Computed values

AM05 run on Rh2MnIn in P4/mmm, no. 123, all spins aligned parallel finished: net magnetic moment = 1.1 μB per atom
r²SCAN run on SrCa3Cu4 in P3m1, no. 156, ε_[1-100] = -2%, uniaxial finished: mean transverse strain = 0.627 %